L12 TaCo3 (Pm-3m, cubic), substitutional Sb impurity at the Ta site (SbTa), with 12.5% antimony / r2SCAN / unit cell dimension a 3.606 angstrom / ⟨d⟩ from the doped site to its 12 NNs 2.572 angstrom / ΔV/V (per-atom volumes) 0.519 %
beta-As2Te3 (R-3m), Bi substituting for Te (6-fold site), 1 in 21 / rVV10 / computed energy gap between occupied and unoccupied states 0.000 eV